Calculated properties

- ordered Ge0.25Si0.75O2 (Immm, orthorhombic), +1.5% biaxial strain in the (010) plane: DFT (PBEsol) calculated smallest direct gap 3.359 eV
- Mo3TlTe3 (P6_3/m, hexagonal), +1.5% uniaxial strain along [11-20], other dimensions held: DFT (PBEsol) mean nearest-neighbor separation 2.835 Å, minimum first-shell distance around Mo 2.639 Å, maximum first-shell Mo–neighbour separation r_max 2.849 Å
- NbMo3Te8 (P-6m2, hexagonal): rev-vdW-DF2 cell volume per atom 25.6 A^3/atom
- MnCoPtNi (Pmmm), +4.5% biaxial strain in the (001) plane, other dimensions held: DFT (PBE) magnetic moment per atom 1.58 Bohr magnetons per atom
- GeO2 (I4_1/amd, tetragonal): DFT-LDA lowest ω_opt(Γ) (< 0 if imaginary) 197.9 cm^-1
- SrYV3O7 (Cmm2, orthorhombic): PBE+U highest spin moment of any atom 1.860 Bohr magnetons
- NiAs2O6 (P-31m, trigonal): DFT (PBE) calculated E_gap 1.17 eV
- VTaCSi (R3m, rhombohedral), -1.2% biaxial strain in the (0001) plane: DFT (PBE) out-of-plane strain ε_⊥ for the (0001) orientation 1.254 %